Computed values

DFT (r2SCAN) gives a Zn atom (bonded to 3 O; to 4 O without the defect; 1.75 Å from the defect) at an O vacancy holding one H (charge -1; as H on metal; the missing O was bonded to 4 Zn; nearest metals Zn at 1.7 Å, Zn at 1.7 Å, Zn at 1.9 Å, Zn at 2.3 Å and Zn at 3.2 Å) in amorphous In-Zn-O with In:Zn = 1:2 (remark: such values missed their lab check; a learned potential made the glass; it may ionize in a larger cell; metals trap two of the electrons, and in HSE06 such forms are almost never as stable as charge +1) a quadrupole coupling C_Q of ⁶⁷Zn of 12.4 MHz and a field-gradient asymmetry η of 0.66. LAK on r²SCAN geometries gives a Zn atom (with a share of the trapped electrons; neighbours O at 1.93 and 2.16 Å; nearest metal Zn at 2.41 Å; 1.53 Å from the defect) at an O vacancy with one H 2.2 Å away (charge -1; as H on metal; the missing O was bonded to 1 Ga and 3 Zn; the metals nearest to the vacant site are Zn at 1.5 Å, Zn at 1.9 Å, Zn at 2.1 Å, Ga at 2.3 Å and Ga at 3.4 Å) in amorphous Ga-Zn-O with Ga:Zn = 1:1 (remark: such values missed their lab check; a learned potential made the glass; the structure isn't a minimum in HSE06; metals trap two of the electrons) a quadrupole coupling C_Q of ⁶⁷Zn of -37.6 MHz and a field-gradient asymmetry η of 0.71.